Compound, Space group, System, Theory, Remark, Mean density of states in a window of roughly ±0.4 eV centred on EF [states/eV per atom]
TiCu6Al, Pmm2, -, DFT (PBEsol), -, 0.461
Ni₃Hf₂Si₄, "Cmce, No. 64", -, DFT (PBEsol), -, 0.388
Rb6PAs, P-6m2, "neutral Rb vacancy (next to 3 As, 1 P and 7 Rb), 24-atom cell", PBEsol+D3(BJ), -, 0.368
Mo₃CP₂, "R32, No. 155", -, vdW-DF, -, 0.433
Pt₂Ge, "P31m, No. 157", -, r2SCAN meta-GGA, -, 0.208
Ta₂Ag₂S₃Te₃, "Amm2, No. 38", -, DFT (PBE), -, 0.187
Sn₂CuAg₅, "Pm, No. 6", "ε_biaxial = +0.8%, strain plane (001) in the ordered-cell basis", r2SCAN meta-GGA, -, 0.255
AuPd, "R3̄m, No. 166", "neutral vacant Pd site (VPd), calculated in a cell of 32 atoms", optB88-vdW, doubtful, 0.621